Within vdW-DF-C09, Mg₂HgZnSeTe₃ (space group Amm2) (remark: doubtful: it includes the strain energy of another functional's geometry) is found to have an energy difference ΔE with respect to the Pmm2 ordered configuration of -20.71 meV per atom.

Within hybrid DFT (HSE06), In₂Ga₂As₃Sb (space group Fmm2) (remark: doubtful: it includes the strain energy of another functional's geometry) is found to have a heat of formation of -0.34 eV per atom.